Computed values

| crystal | symmetry | system | theory | electronic DOS in a window of about ±0.2 eV centered on the Fermi energy [states/eV per atom] | degree of spin polarisation around E_F [%] | maximum atom-resolved spin moment [Bohr magnetons] |
|---|---|---|---|---|---|---|
| CrPdAs | P-62m | (10-10) surface, 22.4 Å film | PBEsol | 0.499 | 21.59 | 3.380 |